Calculated properties

An O atom (bonded to 3 In and 1 Ga; 3.02 Å from the defect) at interstitial H (charge -1; as a hydroxyl; nearest metals Ga at 2.4 Å, In at 2.5 Å, In at 2.7 Å, In at 2.9 Å and In at 3.0 Å) in amorphous oxide of In and Ga in the atomic ratio 2:1 was studied in DFT (r2SCAN) (remark: not checked against measurements; a learned potential made the glass; the structure isn't a minimum in HSE06; it may ionize in a larger cell; metals trap two of the electrons, and in HSE06 such forms are almost never as stable as charge +1; without the cell's charged background, about 0.2 eV higher per unit of positive charge; with the core hole its sign may differ), where its O 1s binding energy shift in the initial-state approximation, relative to the O mean in the pristine film equals -0.27 eV and its initial-state O 1s core-level binding energy shift relative to the same atom in the defect-free structure equals -0.28 eV. Within r2SCAN molecular dynamics, one impact of a neutral 50 eV Ar atom on bare a-Al2O3 surface (normal incidence, impact parameters 0.79 Å to O (0.6 Å deep) and 0.88 Å to Al (1.2 Å deep), slab at 0 K, depth measured from the topmost host atom, positive inward) (remark: one trajectory, not a mean; a learned potential made the glass) is found to have a projectile kinetic energy at 0.8 fs of 50.02 eV, a projectile kinetic energy at 5 fs of 49.86 eV, a projectile kinetic energy at 9.2 fs of 48.35 eV, a projectile kinetic energy at 13.4 fs of 40.66 eV, a projectile kinetic energy at 19 fs of 18.69 eV and a projectile kinetic energy at 20 fs of 14.11 eV. Within B3LYP-D4/C-PCM, TS1 for Si–O bond cleavage in Si(OSiH3)(OH)2-OSiH3 (SiO2 cluster model) by aqueous HF2⁻ (1 further explicit water, etchant at 1 mol/L, associative path; at this point: Si-F forms) is found to have a r(Si–O_leaving) of 1.648 Å, a magnitude of the imaginary vibrational frequency of 103 cm⁻¹, an incipient Si–F bond length of 2.081 Å and an angle between the incoming and leaving groups at the reaction center of 83 degrees. Within DFT (r2SCAN), an ordered alloy with rhodium at a site fraction x = 1/16 on the ruthenium sublattice of ruthenium metal (space group #194) (neutral Ru15Rh supercell, space group P-6m2, uniaxial tension along [0001], all other stress components relaxed) is found to have a lateral strain normal to both the tensile axis and [2-1-10] at 1% elongation of -0.2 %, a lateral strain normal to both the tensile axis and [2-1-10] at 2.5% elongation of -0.5 %, a lateral strain normal to both the tensile axis and [2-1-10] at 5% elongation of -1.0 %, a lateral strain normal to both the tensile axis and [2-1-10] at 7.5% elongation of -1.3 %, a lateral strain normal to both the tensile axis and [2-1-10] at 8.8% elongation of -1.5 % and a lateral strain normal to both the tensile axis and [2-1-10] at 10% elongation of -1.8 %. an antiparallel bilayer of CdCl2 on GaSe with its upper layer shifted 1/6 of the cell's long diagonal from AbbA AcB stacking (sites lettered from the bottom, anions in capitals, strained to a common lattice, AbbA BaC is at 1/3) was studied in r2SCAN+rVV10 (remark: not checked against measurements), where its sliding energy relative to the AbbA BaC registry equals 39.03 meV per unit cell, its spacing of the atomic planes bounding the van der Waals gap equals 3.541 Å and its electrostatic potential jump from the vacuum below to the vacuum above equals 25.8 mV. An In atom (bonded to 5 O; 3.06 Å from the defect) at interstitial H (charge -1; as a hydroxyl; nearest metals Ga at 2.4 Å, In at 2.7 Å, In at 2.7 Å, In at 2.9 Å and In at 3.1 Å) in amorphous In-Ga-Zn oxide (In:Ga:Zn = 4:1:1) was studied in DFT (r2SCAN) (remark: such values missed their lab check, which had only other elements; a learned potential made the glass; metals trap two of the electrons, and in HSE06 such forms are almost never as stable as charge +1; includes a lasting rearrangement of the glass), where its ¹¹⁵In C_Q equals -229 MHz and its electric field gradient asymmetry parameter equals 0.50. Within optB88-vdW//rev-vdW-DF2, SiH4* decomposition to SiH3* and H* on the (110) face of molybdenum carrying 1.7 acetylacetonate groups per square nanometer (1.75 nm² cell, acac: acetylacetonate) (remark: the same calculation in rev-vdW-DF2 missed its lab check on clean surfaces' barriers; the layer rearranges into a higher form than its reference, and a lower one may exist; an adsorbed state may be short-lived; it may split as it lands; the search may have missed a lower arrangement of the layer; no saddle, as the path falls straight to the products; the top lies below the separated reactants or products) is found to have a maximum energy along the proposed reaction path, relative to the adsorbed reactant of -0.12 eV. A zirconium substitutional on silicon next to a carbon substitutional on silicon (Zr(Si)–C(Si)) in low quartz (silicon dioxide) (charge -1, spin 1/2, about C1 symmetry, nucleus: O with 1 C at 1.37 Å and 1 Si at 1.62 Å, 1.37 Å from the atom with the most spin) was studied in hybrid DFT (HSE06) (remark: a lower, rearranged state exists), where its p-orbital spin population in the atom's PAW sphere equals 0.055 electrons. Within RPBE//rev-vdW-DF2, cleavage of hydrogen from surface-bound AlH2, with AlH and H both staying adsorbed, on NiAl(100) terminated by aluminum is found to have an activation energy from the adsorbed reactant of 0.41 eV. An O atom (bonded to 3 Ga at 1.86 to 2.09 Å) in amorphous oxide of Ga and Zn in the atomic ratio 1:1 (no defects, quench #7) was studied in LAK on r2SCAN geometries (remark: such values missed their lab check; a learned potential made the glass; the sign means little, as η is near 1), where its C_Q (e²qQ/h) of ¹⁷O equals -3.82 MHz. Within rev-vdW-DF2, the SiF3CH3 adsorbate on a Ni/Si-terminated NiSi(010) slab (bulk axes b < a < c) (remark: this method missed its lab check on binding energies) is found to have a ΔG of adsorption at 200 °C and a pressure of 10 Pa, harmonic adsorbate model of 0.86 eV, a ΔG of adsorption at 300 °C and a pressure of 10 Pa, harmonic adsorbate model of 1.08 eV and a ΔG of adsorption at 400 °C and a pressure of 10 Pa, harmonic adsorbate model of 1.30 eV. MoO2Cl2 adsorbed on Ge(110), with one H on each top Ge atom (coverage 0.74 per nm², intact) was studied in rev-vdW-DF2//r2SCAN+rVV10 (remark: not checked against measurements), where its binding energy to the surface (negative if bound) equals -0.32 eV. the reaction [Mn(HSO4)(H2O)5]⁺(aq) ⇌ [Mn(SO4)(H2O)5](aq) + H⁺(aq) (ligand, in any protonation state: sulfate) was studied in ωB97M-V/SMD//B3LYP-D4 with no outer waters and a literature proton hydration energy (remark: this method missed its lab check; the method's mean absolute error on like measurements is 4.1 log units), where its ionisation constant pKa at 25 °C equals -3.1 and its standard Gibbs free energy of reaction at 25 °C equals -17.7 kJ mol⁻¹. the second transition state in the aqueous cleavage of the Si-Si bond of Si(SiH3)3-SiH3 (a cluster model of silicon) by F⁻ with NH4⁺ (3 further explicit waters, etchant at 1 mol/L, its parts already together, direct path with no adduct; at this point: H transfer) was studied in B3LYP-D4/C-PCM, where its Si–Si distance to the leaving group equals 3.754 Å and its magnitude of the imaginary vibrational frequency equals 1134 cm⁻¹. Pt_S defect in a free-standing 1T-SnS2 monolayer was studied in hybrid DFT (HSE06) (remark: a further charge may be stable), where its stable defect charge q (EF = midgap) equals 0.00 e, its stable charge state, max. equals 2 e and its lowest stable charge state equals 0.00 e. Within DD-PBE0 on HSE06 geometries, a hydrogen interstitial defect next to a titanium substitutional on hafnium (H(i)–Ti(Hf)) in tetragonal hafnium orthosilicate (space group #141) (charge 0, spin 1/2, about C1 symmetry, nucleus: Ti with 8 O at 2.03 to 2.33 Å, part of the defect and with the most spin) is found to have a Voronoi spin population of the atom of 0.917 electrons. Within hybrid DFT (HSE06), a vacancy next to sulfur at a substitutional site (V(C)–S(C)) in cubic carbon (space group #227) (net magnetization 1 μB (q = -1), 0 μB (q = -2)) (remark: such values missed their lab check) is found to have an energy released on relaxing charge state -1 from the equilibrium geometry of charge state -2 to its own of 0.18 eV, a Huang-Rhys parameter for charge state -1, from the relaxed geometry of charge state -2 of 2.1, a ħΩ (charge -1, -1/-2 configuration coordinate) of 88 meV, an energy released on relaxing charge state -2 from the equilibrium geometry of charge state -1 to its own of 0.18 eV, a Huang-Rhys parameter for charge state -2, from the relaxed geometry of charge state -1 of 2.1 and a ħΩ (charge -2, -1/-2 configuration coordinate) of 88 meV. A lead substitutional on zinc (Pb(Zn)) in sphalerite (zinc sulphide) (net magnetization 0 μB (q = +2), 1 μB (q = +1)) was studied in DD-r2SCAN, where its mass-weighted lattice relaxation ΔQ between the +2 and +1 charge states equals 2.07 amu^½ Å and its maximum ionic displacement between the +2 and +1 charge states equals 0.13 Å. A titanium substitutional on hafnium next to a scandium substitutional on hafnium (Ti(Hf)–Sc(Hf)) in monoclinic hafnia (space group #14) (charge 0, spin 1/2, about C1 symmetry, nucleus: Ti with 7 O at 1.82 to 2.36 Å, part of the defect, 4.23 Å from the atom with the most spin) was studied in r2SCAN on HSE06 geometries (remark: a lower, rearranged state exists), where its Voronoi spin population of the atom equals -0.002 electrons. Within DFT (PBEsol), perovskite-phase SrZrO3 with In occupying 1 of the Zr sites and F occupying 1 of the O sites in 8 formula units (stress-free P1 cell, most stable ordering found, pseudocubic frame with a ≤ b ≤ c) (remark: the same calculation in PBEsol on the r2SCAN+rVV10 structure missed its lab check) is found to have an optical dielectric constant along the a axis of 4.55, a clamped-ion permittivity along the b axis of 4.55 and a c-axis electronic dielectric constant of 4.44. Within hybrid DFT (HSE06), a C atom (bonded to 1 C at 1.67 Å and 3 Si at 1.93 to 1.94 Å; bonded to the added C; 5.1 Å into the 4H-SiC from the interface) at C on Si's site (charge 0; 3.7 Å into the 4H-SiC from the interface) in a stack of nitrided SiO2/4H-SiC(11-20) (remark: one small model of the interface) is found to have an IAO atomic charge of carbon in the electronic ground state of -0.76 e. Within r2SCAN+rVV10 with HSE06 band edges + a hydrogenic model with r2SCAN's band mass, a silver interstitial defect (Ag(i)) in hexagonal cadmium sulphide (at the chemical-potential limit giving the lowest formation energy, Δμ(Ag) = 0 eV (elemental reference)) (remark: a lower state may be missing; not checked against measurements) is found to have a formation energy at the VBM for charge state 0 of 1.84 eV. Within DFT (r2SCAN), vacancy-assisted hafnium migration in hexagonal zirconium diboride (space group #191) (occupying the Zr lattice site, associated with a missing Zr atom) (remark: not checked against measurements; activation energies built on it missed their lab check) is found to have a migration barrier within the (001) plane of 6.22 eV, an upper-bound activation energy for migration in three dimensions of 8.33 eV and a highest saddle-point energy for solute jumps, relative to the most stable solute–vacancy pair of 6.22 eV. A rhenium substitutional on indium (Re(In)) in zinc-blende indium(III) phosphide (space group #216) (net magnetization 2 μB (q = +2), 1 μB (q = +1)) was studied in HISS (remark: such values missed their lab check), where its energy released on relaxing charge state +2 from the equilibrium geometry of charge state +1 to its own equals 0.13 eV, its Huang-Rhys parameter for charge state +2, from the relaxed geometry of charge state +1 equals 6.1, its ħΩ (charge +2, +2/+1 configuration coordinate) equals 18 meV, its energy released on relaxing charge state +1 from the equilibrium geometry of charge state +2 to its own equals 0.13 eV, its Huang-Rhys parameter for charge state +1, from the relaxed geometry of charge state +2 equals 6.0 and its ħΩ (charge +1, +2/+1 configuration coordinate) equals 19 meV. polar orthorhombic (Pca21) HfO2 with S on 3.12% of the anion sites (stress-free, Hf32O62S2 cell) was studied in DFT (r2SCAN) (remark: not checked against measurements), where its a-axis lattice parameter equals 5.277 Å, its lattice constant b equals 5.068 Å and its c-axis length equals 5.075 Å. a free-standing (110) film of 6 cation layers cut from rutile (P42/mnm) TiO2 (2×1 cell, bare, doped with 1 Ge for Ti per 38 Å² cell, dopants in the middle layers) was studied in r2SCAN+rVV10 (remark: not checked against measurements), where its mean Δ bond vector, doped vs undoped, cation layer 1 from the surface, symmetrized over both faces equals 0.01 Å, its mean Δ bond vector, doped vs undoped, cation layer 2 from the surface, symmetrized over both faces equals 0.01 Å and its mean Δ bond vector, doped vs undoped, cation layer 3 from the surface, symmetrized over both faces equals 0.03 Å. A Mg atom (bonded to 10 C, and to O of the surface) of intact adsorbed MgCp2 on β-Si3N4(0001) slab terminated by 6.0 OH and 6.0 NH per square nanometer of surface (areal coverage of 0.67 per square nanometer) was studied in PBEsol ΔSCF on r2SCAN+rVV10 geometries (remark: not checked against measurements; the surface is metastable, as it has a lower form), where its Mg 2p3/2 CLS relative to Mg with 10 C neighbors in gaseous Mg(C5H5)2 equals -0.33 eV. interstitial H in amorphous Sn-Zn oxide (Sn:Zn = 1:2) (charge 0, with H bonded to Zn at 1.79 Å, Zn at 1.80 Å, and 2.19 Å from the nearest O) was studied in DFT (r2SCAN) (remark: a learned potential made the glass), where its H Bader charge equals -0.17 e. The band of the umbrella of CH3 bonded to C (mixed with the wag of CH2 bonded to C and N; 2 modes per cell) at the reacting site before the step O-SiH2(NEt2)* + H2O → O-SiH2(OH)* + HNEt2 (earlier: SiH2(NEt2)2 binds at O-H and loses NEt2 as HNEt2) on amorphous InGaZnO4 with 6.9 OH/nm² (cell area 1.2 nm²) was studied in rev-vdW-DF2 (remark: such values missed their lab check in r2SCAN+rVV10; one small patch, and a learned potential made the glass), where its intensity-weighted mean harmonic frequency equals 1357 cm⁻¹. Within PBE0-D3(BJ)//ωB97X-D3(BJ), the gas-phase ligand-exchange reaction MoH3Cl2 + BH3 → MoH4Cl + BH2Cl (remark: not checked against measurements) is found to have a ΔH_rxn at 298 K of 52.5 kJ mol⁻¹. Within DFT (PBEsol), ZrO2 (polar orthorhombic, No. 29) doped with Y and V on 6.25% and 6.25% of the cation sites respectively (at zero stress, single quasirandom Zr28Y2V2O64 supercell without domain walls, tensor axes: 1 long axis, 3 along P (P = 0 in fluorite)) (remark: not checked against measurements; functionals disagree widely) is found to have a piezoelectric stress coefficient e33 of -1.11 C/m². Within hybrid DFT (HSE06), Sc on Zr's site next to a vacancy of O in monoclinic ZrO2 (space group P21/c) (charge 0, spin 1/2, on the O site with 3 Zr at a mean 2.09 Å, about C1 symmetry, nucleus: O with 2 Zr at 2.03 to 2.06 Å and 1 Sc at 2.13 Å, 3.62 Å from the atom with the most spin) is found to have a ¹⁷O A-tensor eigenvalue of smallest magnitude of -6.79 MHz, an intermediate-magnitude principal value of the ¹⁷O hyperfine tensor of -6.89 MHz, a ¹⁷O A-tensor eigenvalue of largest magnitude of -13.4 MHz and a core-polarization contribution to the ¹⁷O isotropic hyperfine coupling constant of 1.54 MHz.